Simulation summary

[r2SCAN+rVV10] Ag₂HgSe₃SiTe [Cm, no. 8]: atomic volume = 26.4 A^3/atom
[r2SCAN meta-GGA] Ti-Ga-Al compound Ti₂Ga₃Al [Cmmm, no. 65]: atomic volume = 15.4 A^3/atom